Within evGW0@r2SCAN, Li₂GeSSe₂ in Cmc2₁, #36 is found to have a calculated bandgap energy of 3.75 eV.
Hf₂TiSe₃Te₃ in P3m1, #156 (+4.5% uniaxial strain along [11-20]) was studied in r2SCAN+D3(BJ)+SOC, where its calculated bandgap energy equals 0.00 eV.
magnesium aluminate spinel in Fd3̄m, #227 (-1.5% uniaxial strain along [111]) was studied in MGGAC, where its calculated bandgap energy equals 6.65 eV.
Within HSE, Ta₃Mo in Cmcm, #63 (on the lattice of V3Mo) is found to have a calculated bandgap energy of 0.00 eV.